First-principles data

r2SCAN+SOC gives Ag2La in Imma (relaxed using the r2SCAN functional, a the shortest axis and c the longest) a ρλ along the a axis at constant λ of 12.9 ×10⁻¹⁶ Ω m², a (ρ₀λ)_b, constant mean free path of 18.0 ×10⁻¹⁶ Ω m², a resistivity–mean free path product for transport along c, constant-λ approximation of 15.3 ×10⁻¹⁶ Ω m² and a ρ0λ from the directionally averaged conductivity in the constant-mean-free-path approximation of 15.1 ×10⁻¹⁶ Ω m².
r2SCAN predicts that LuZn2 in Imma (r2SCAN structure, axes a < b < c) has a ρλ along the a axis at constant λ of 11.7 ×10⁻¹⁶ Ω m², a (ρ₀λ)_b, constant mean free path of 13.5 ×10⁻¹⁶ Ω m², a resistivity–mean free path product for transport along c, constant-λ approximation of 17.4 ×10⁻¹⁶ Ω m² and a ρ0λ from the directionally averaged conductivity in the constant-mean-free-path approximation of 13.8 ×10⁻¹⁶ Ω m².
PBEsol gives Ir2Ca2Si in C2/c (crystal structure from r²SCAN, cell edges b, c, a in order of increasing length) a ρ0λ from the directionally averaged conductivity in the constant-mean-free-path approximation of 38.4 ×10⁻¹⁶ Ω m².
r2SCAN+SOC predicts that Ta2B (ditantalum boride) in I4/mcm (r²SCAN geometry) (remark: the lattice has imaginary phonons at 295 K in one or more functionals) has a ρλ along the a axis at constant λ of 18.7 ×10⁻¹⁶ Ω m², a resistivity–mean free path product for transport along c, constant-λ approximation of 7.95 ×10⁻¹⁶ Ω m² and a ρ0λ from the directionally averaged conductivity in the constant-mean-free-path approximation of 12.9 ×10⁻¹⁶ Ω m².
PBEsol gives HfMo2 in Fd-3m (r2SCAN structure) a ρλ at constant λ of 11.8 ×10⁻¹⁶ Ω m².
HSE06 predicts that Cr5B3 in I4/mcm (r²SCAN geometry) has a ρλ along the a axis at constant λ of 9.99 ×10⁻¹⁶ Ω m², a resistivity–mean free path product for transport along c, constant-λ approximation of 8.12 ×10⁻¹⁶ Ω m² and a ρ0λ from the directionally averaged conductivity in the constant-mean-free-path approximation of 9.27 ×10⁻¹⁶ Ω m².
LAK gives Bi2Rh in P21/c (at the r2SCAN equilibrium geometry, lattice constants ordered b < a < c) a ρ0λ from the directionally averaged conductivity in the constant-mean-free-path approximation of 66.8 ×10⁻¹⁶ Ω m².
r2SCAN gives LuCoGa5 in P4/mmm (r2SCAN structure) a ρλ along the a axis at constant λ of 13.8 ×10⁻¹⁶ Ω m², a resistivity–mean free path product for transport along c, constant-λ approximation of 26.4 ×10⁻¹⁶ Ω m² and a ρ0λ from the directionally averaged conductivity in the constant-mean-free-path approximation of 16.4 ×10⁻¹⁶ Ω m².
r2SCAN+SOC gives Ag2Sr in Imma (relaxed using the r2SCAN functional, a the shortest axis and c the longest) a ρλ along the a axis at constant λ of 15.7 ×10⁻¹⁶ Ω m², a (ρ₀λ)_b, constant mean free path of 23.1 ×10⁻¹⁶ Ω m², a resistivity–mean free path product for transport along c, constant-λ approximation of 18.7 ×10⁻¹⁶ Ω m² and a ρ0λ from the directionally averaged conductivity in the constant-mean-free-path approximation of 18.7 ×10⁻¹⁶ Ω m².
LAK predicts that NbRuB in Pmma (r2SCAN structure, axes b < c < a) has a ρλ along the a axis at constant λ of 23.3 ×10⁻¹⁶ Ω m², a (ρ₀λ)_b, constant mean free path of 7.92 ×10⁻¹⁶ Ω m², a resistivity–mean free path product for transport along c, constant-λ approximation of 34.8 ×10⁻¹⁶ Ω m² and a ρ0λ from the directionally averaged conductivity in the constant-mean-free-path approximation of 15.2 ×10⁻¹⁶ Ω m².
LAK predicts that CsCl-type BeTi (r²SCAN geometry) has a ρλ at constant λ of 29.2 ×10⁻¹⁶ Ω m².
LAK gives SnNaS2 in R-3m (r²SCAN geometry) (remark: the lattice has imaginary phonons at 295 K in one or more functionals) a ρλ along the a axis at constant λ of 17.0 ×10⁻¹⁶ Ω m², a resistivity–mean free path product for transport along c, constant-λ approximation of 40.9 ×10⁻¹⁶ Ω m² and a ρ0λ from the directionally averaged conductivity in the constant-mean-free-path approximation of 21.1 ×10⁻¹⁶ Ω m².
HSE06 gives LiMg2Tl in Fm-3m (r2SCAN structure) (remark: the lattice has imaginary phonons at 295 K in one or more functionals) a ρλ at constant λ of 23.6 ×10⁻¹⁶ Ω m².
r2SCAN gives Ag2SrGe2 in I4/mmm (r²SCAN geometry) a ρλ along the a axis at constant λ of 18.8 ×10⁻¹⁶ Ω m², a resistivity–mean free path product for transport along c, constant-λ approximation of 12.2 ×10⁻¹⁶ Ω m² and a ρ0λ from the directionally averaged conductivity in the constant-mean-free-path approximation of 15.9 ×10⁻¹⁶ Ω m².
LAK gives NbSnS2 in P63/mmc (r²SCAN geometry) a ρλ along the a axis at constant λ of 16.3 ×10⁻¹⁶ Ω m², a resistivity–mean free path product for transport along c, constant-λ approximation of 74.6 ×10⁻¹⁶ Ω m² and a ρ0λ from the directionally averaged conductivity in the constant-mean-free-path approximation of 22.0 ×10⁻¹⁶ Ω m².
r2SCAN predicts that Rh2KP2 in I4/mmm (r²SCAN geometry) has a ρλ along the a axis at constant λ of 16.6 ×10⁻¹⁶ Ω m², a resistivity–mean free path product for transport along c, constant-λ approximation of 321 ×10⁻¹⁶ Ω m² and a ρ0λ from the directionally averaged conductivity in the constant-mean-free-path approximation of 24.2 ×10⁻¹⁶ Ω m².
r2SCAN+SOC gives Rh3W in P63/mmc (r²SCAN geometry) a ρλ along the a axis at constant λ of 11.7 ×10⁻¹⁶ Ω m², a resistivity–mean free path product for transport along c, constant-λ approximation of 8.59 ×10⁻¹⁶ Ω m² and a ρ0λ from the directionally averaged conductivity in the constant-mean-free-path approximation of 10.5 ×10⁻¹⁶ Ω m².
r2SCAN+SOC predicts that PdLaAs in P63/mmc (r²SCAN geometry) has a ρλ along the a axis at constant λ of 106 ×10⁻¹⁶ Ω m², a resistivity–mean free path product for transport along c, constant-λ approximation of 397 ×10⁻¹⁶ Ω m² and a ρ0λ from the directionally averaged conductivity in the constant-mean-free-path approximation of 140 ×10⁻¹⁶ Ω m².
r2SCAN gives V2H (divanadium hydride) in C2/m (at the r2SCAN equilibrium geometry, lattice constants ordered b < a < c) (remark: the lattice has imaginary phonons at 295 K in one or more functionals) a ρ0λ from the directionally averaged conductivity in the constant-mean-free-path approximation of 6.94 ×10⁻¹⁶ Ω m².
r2SCAN+SOC gives YNiSn in Pnma (r2SCAN structure, axes b < a < c) a ρλ along the a axis at constant λ of 22.3 ×10⁻¹⁶ Ω m², a (ρ₀λ)_b, constant mean free path of 12.0 ×10⁻¹⁶ Ω m², a resistivity–mean free path product for transport along c, constant-λ approximation of 25.5 ×10⁻¹⁶ Ω m² and a ρ0λ from the directionally averaged conductivity in the constant-mean-free-path approximation of 17.9 ×10⁻¹⁶ Ω m².
r2SCAN predicts that Cu2YLiP2 in P-3m1 (r²SCAN geometry) has a ρλ along the a axis at constant λ of 94.6 ×10⁻¹⁶ Ω m², a resistivity–mean free path product for transport along c, constant-λ approximation of 83.9 ×10⁻¹⁶ Ω m² and a ρ0λ from the directionally averaged conductivity in the constant-mean-free-path approximation of 90.7 ×10⁻¹⁶ Ω m².
PBEsol gives γ-Nb4N3 (r²SCAN geometry) a ρλ along the a axis at constant λ of 9.48 ×10⁻¹⁶ Ω m², a resistivity–mean free path product for transport along c, constant-λ approximation of 12.5 ×10⁻¹⁶ Ω m² and a ρ0λ from the directionally averaged conductivity in the constant-mean-free-path approximation of 10.3 ×10⁻¹⁶ Ω m².
HSE06 gives IrSrGe3 in I4mm (r²SCAN geometry) a ρλ along the a axis at constant λ of 24.7 ×10⁻¹⁶ Ω m², a resistivity–mean free path product for transport along c, constant-λ approximation of 14.8 ×10⁻¹⁶ Ω m² and a ρ0λ from the directionally averaged conductivity in the constant-mean-free-path approximation of 20.2 ×10⁻¹⁶ Ω m².
LAK predicts that D022 Ga3Hf (remark: not checked against measurements) has a ρλ along the a axis at constant λ of 14.5 ×10⁻¹⁶ Ω m², a resistivity–mean free path product for transport along c, constant-λ approximation of 16.4 ×10⁻¹⁶ Ω m² and a direction-averaged ρ₀λ product (constant mean free path approximation) of 15.1 ×10⁻¹⁶ Ω m².
r2SCAN predicts that FeB-type HfSi in Pnma (r2SCAN structure, axes b < c < a) has a ρλ along the a axis at constant λ of 32.4 ×10⁻¹⁶ Ω m², a (ρ₀λ)_b, constant mean free path of 29.1 ×10⁻¹⁶ Ω m², a resistivity–mean free path product for transport along c, constant-λ approximation of 33.8 ×10⁻¹⁶ Ω m² and a ρ0λ from the directionally averaged conductivity in the constant-mean-free-path approximation of 31.6 ×10⁻¹⁶ Ω m².
PBEsol gives CuLaSi in P63/mmc (r²SCAN geometry) a ρλ along the a axis at constant λ of 25.1 ×10⁻¹⁶ Ω m², a resistivity–mean free path product for transport along c, constant-λ approximation of 64.0 ×10⁻¹⁶ Ω m² and a ρ0λ from the directionally averaged conductivity in the constant-mean-free-path approximation of 31.5 ×10⁻¹⁶ Ω m².
r2SCAN predicts that NiNbSi in Pnma (at the r2SCAN equilibrium geometry, lattice constants ordered b < a < c) has a ρλ along the a axis at constant λ of 13.5 ×10⁻¹⁶ Ω m², a (ρ₀λ)_b, constant mean free path of 24.8 ×10⁻¹⁶ Ω m², a resistivity–mean free path product for transport along c, constant-λ approximation of 18.8 ×10⁻¹⁶ Ω m² and a ρ0λ from the directionally averaged conductivity in the constant-mean-free-path approximation of 17.9 ×10⁻¹⁶ Ω m².
r2SCAN+SOC gives Ta2La3N6 in I4/mmm (r²SCAN geometry) a ρλ along the a axis at constant λ of 26.2 ×10⁻¹⁶ Ω m², a resistivity–mean free path product for transport along c, constant-λ approximation of 720 ×10⁻¹⁶ Ω m² and a ρ0λ from the directionally averaged conductivity in the constant-mean-free-path approximation of 38.6 ×10⁻¹⁶ Ω m².
r2SCAN+SOC predicts that hcp cadmium in P63/mmc (r²SCAN geometry) has a ρλ along the a axis at constant λ of 12.4 ×10⁻¹⁶ Ω m², a resistivity–mean free path product for transport along c, constant-λ approximation of 12.6 ×10⁻¹⁶ Ω m² and a ρ0λ from the directionally averaged conductivity in the constant-mean-free-path approximation of 12.5 ×10⁻¹⁶ Ω m².
LAK gives Li2Sr3 in P42/mnm (r2SCAN structure) (remark: the structure isn't fully relaxed) a ρλ along the a axis at constant λ of 35.4 ×10⁻¹⁶ Ω m², a resistivity–mean free path product for transport along c, constant-λ approximation of 30.9 ×10⁻¹⁶ Ω m² and a ρ0λ from the directionally averaged conductivity in the constant-mean-free-path approximation of 33.8 ×10⁻¹⁶ Ω m².
HSE06 predicts that B19′ CuZr martensite (relaxed using the r2SCAN functional, a the shortest axis and c the longest) (remark: the lattice has imaginary phonons at 295 K in one or more functionals) has a ρ0λ from the directionally averaged conductivity in the constant-mean-free-path approximation of 16.7 ×10⁻¹⁶ Ω m².
HSE06 gives Ru2Si in Pnma (at the r2SCAN equilibrium geometry, lattice constants ordered b < a < c) a ρλ along the a axis at constant λ of 18.9 ×10⁻¹⁶ Ω m², a (ρ₀λ)_b, constant mean free path of 8.70 ×10⁻¹⁶ Ω m², a resistivity–mean free path product for transport along c, constant-λ approximation of 14.9 ×10⁻¹⁶ Ω m² and a ρ0λ from the directionally averaged conductivity in the constant-mean-free-path approximation of 12.8 ×10⁻¹⁶ Ω m².